DFT results

When needle-like SrHfSe3 (space group Pnma) is calculated with r2SCAN+rVV10, the ΔH_f is -1.88 eV atom⁻¹. We ran PBEsol with the coupling to phonons on Ti4GaN2H (space group P3m1) and found that its Sommerfeld coefficient is 9.92 mJ/(mol K²). We ran r2SCAN meta-GGA on tetragonal CdSiN₂ (space group I4̄2d) and found that its ρ is 5.95 g/cc, its energy relative to competing phases is 23 meV/atom and its E_coh is 4.56 eV atom⁻¹. We ran r2SCAN+rVV10 on tetragonal La₂SnSbTe₂ (space group P4̄m2) and found that its ΔH_f is -1.39 eV atom⁻¹. We ran r2SCAN+rVV10 on orthorhombic Cs₂NiAs₂ (space group Cmcm) and found that its ρ is 4.92 g/cc, its energy relative to competing phases is 206 meV/atom, its E_coh is 2.87 eV atom⁻¹ and its DOS at the Fermi level is 0.59 per eV per atom. When L12 TaRh3 (space group Pm-3m) is calculated with r2SCAN meta-GGA, the 300 K resistivity of 8-nm-wide square nanowires calculated with the r²SCAN functional is 20.5 μΩ cm. When triclinic Ni₄SiP₇ (space group P1) is calculated with r2SCAN meta-GGA (remark: the magnetic order is undecided), the maximum local magnetic moment is 0.24 μ_B, the saturation magnetisation μ_0M_s is 0.05 T, the abs((N_↑ − N_↓)/(N_↑ + N_↓)) at E_F is 71 % and the energy of the lowest non-ferromagnetic order relative to the ferromagnetic state is 0.4 meV per magnetic atom. When tetragonal Cs₃HgH₄F (space group I4/mcm) is calculated with r2SCAN+rVV10, the ΔH_f is -0.83 eV atom⁻¹. We ran anisotropic Eliashberg theory in PBEsol on Pb4AsSe3 (space group R-3m) and found that its superconducting critical temperature T_c (anisotropic Migdal–Eliashberg) is 3.7 K. When orthorhombic Be₂ThB₂O₇ (space group Pnma) is calculated with r2SCAN, of the electrons alone, at long wavelengths, the RI is 1.959 and the birefringence Δn is 0.049. When beta-GaSe (space group P63/mmc) is calculated with the Wannier-Mott model (on r2SCAN's masses and permittivity), the exciton radius in the hydrogenic Wannier-Mott model is 22.4 angstrom and the Wannier-Mott exciton binding energy is 0.056 eV. We ran r2SCAN meta-GGA on tetragonal Cs₃Ga₈Bi (space group I4̄m2) and found that its ΔH_f is -0.16 eV atom⁻¹.